Pb3O4 (Pbam), B substituting for O (4-fold site), 1 in 16; HSE06 hybrid DFT (remark: doubtful: the cell may not be fully relaxed); calculated largest eigenvalue gap in the neighborhood of the Fermi level 0.664 eV; calculated HOMO-LUMO gap 0.664 eV; vs observed: undoped Pb3O4 (red lead, P42/mbc): band gap 2.25 eV
LaInO3 (P63/mmc), Y substituting for La, 1 in 6; DD-r2SCANH; calculated largest eigenvalue gap in the neighborhood of the Fermi level 4.532 eV; calculated HOMO-LUMO gap 4.532 eV
CsMg4Bi3 (P4/mmm), neutral Bi vacancy defect (4-fold site), 32-site supercell; HSE06 hybrid DFT; calculated largest eigenvalue gap in the neighborhood of the Fermi level 0.617 eV; calculated HOMO-LUMO gap 0.000 eV; net spin magnetization integrated over the cell 1 μB; maximum spin magnetic moment on a single atom 0.047 μB
GeCu2O4 (C2/c), Ti substituting for Ge, 1 in every 4 substituted; HSE06 hybrid DFT; calculated largest eigenvalue gap in the neighborhood of the Fermi level 3.213 eV; calculated HOMO-LUMO gap 3.213 eV; net spin magnetization integrated over the cell 0.000 μB; maximum spin magnetic moment on a single atom 0.759 μB
Cd4Hg2Se5Te (Cm), neutral Hg vacancy (next to 3 Se and 1 Te), 36-atom cell; revTPSS; calculated largest eigenvalue gap in the neighborhood of the Fermi level 0.456 eV; calculated HOMO-LUMO gap 0.000 eV
InSiTe3 (P-31m), Tl substituting for Si, 1 in every 6 substituted; r2SCAN+D3(BJ); calculated largest eigenvalue gap in the neighborhood of the Fermi level 0.464 eV; calculated HOMO-LUMO gap 0.000 eV
Pb7S2Se2Te3 (C2/m); HSE06 hybrid DFT; calculated largest eigenvalue gap in the neighborhood of the Fermi level 0.892 eV; calculated HOMO-LUMO gap 0.892 eV
CaZrTeO6 (P312), S substituting for O, 1 in 18; HISS; calculated largest eigenvalue gap in the neighborhood of the Fermi level 3.927 eV; calculated HOMO-LUMO gap 3.927 eV